Computed values

Formula & Space group & Case & Method & Remark & Result & experimental value \\
\hline
CaSnF6 & R-3 & - & PBE & doubtful & hole mass (harmonic mean over directions) 6.668 m_e & - \\
Ge₂BiSb₃Te₈ & Pm & -1% biaxial strain in the (001) plane & rev-vdW-DF2 & doubtful: the gap is so narrow that the bands may be inverted & mean electron effective mass 0.12 m_e & - \\
Sb2Te3 & - & sheet & HSE06@PBE & doubtful: the step to a band edge, which was taken from another method's bands, may not hold here & calculated band gap 1.06 eV & - \\
ordered LiNb₀.₅Ta₀.₅Se₃ & R-3 & - & PBEsol & - & formation energy -0.76 eV/atom & - \\
Sn₅Te₄ & I4/mmm & - & LAK & - & density of states within about 0.2 eV of the Fermi level 0.367 states/eV per atom & - \\
InBP₂ & R3m & - & PET-OMat-S (machine-learned potential) & - & elastic constant C44 46.78 GPa; Poisson's ratio (Hill average) 0.265; Vickers hardness (empirical estimate) 6.768 GPa; longitudinal speed of sound in a polycrystal 5.738 km/s; transverse speed of sound in a polycrystal 3.244 km/s; elastic Debye temperature 407.7 K & - \\
PbZrSr₂O₆ & Fm-3m & - & PBE & - & mean electron effective mass 0.37 m_e & - \\
CdSnP₂ (cadmium tin diphosphide) & R3m & - & PET-OMAD-S (machine-learned potential) & - & formation energy -0.02 eV/atom & CdSnP2 (I-42d): formation enthalpy = -89.8 kJ/mol, or -0.233 eV/atom \\